First-principles data

We ran r2SCAN on the (112) surface of MnRhB (Pnma) and found that its surface energy is 1.93 J/m².

When Ba2AgC (R-3m, #166) is calculated with r2SCAN, the formation energy is -0.09 eV per atom.

When Y2IrO5 (P-4m2, #115) is calculated with r2SCAN, the formation energy is -2.72 eV per atom.

We ran r2SCAN+U on NiSc2O5 (P21/m) and found that its calculated band gap is 0.38 eV.

We ran r2SCAN+rVV10 on Ag2CuSbO4 (P1, #1) and found that its formation energy is -0.91 eV per atom.

When SrSc2TiS6 (P21/c, #14) is calculated with r2SCAN, the calculated least direct gap is 1.28 eV.

When LBO (LiB3O5) is calculated with r2SCAN, the electronic permittivity by r2SCAN is 2.56.

When Fe3PdSb4 (P63/mmc, #194) is calculated with PBEsol, the bulk modulus is 126 GPa.